Computed values

Calculations on SrPd2Al3 (P6/mmm) (on the lattice of SrCu2Al3) with GGA-PBEsol yield a near-Fermi-level density of states (DOS, window half-width ≈ 0.2 eV) of 0.608 states/eV per atom.